Simulation summary

At the BEEF-vdW on rev-vdW-DF2 geometries level, an ordered monolayer of the phosphonic acid C18H39O3P (R-PO(OH)2 → RPO3H* + ½ H2, R = octadecyl) on adsorbate-free Ni(111) surface (molecules packed at 3.85 per nm², 1 to a cell) (remark: not checked against measurements; uncertain by about 0.2 μB) shows a Δμ_spin of the ferromagnetic slab (coated − uncoated) of 0.2 μB per molecule.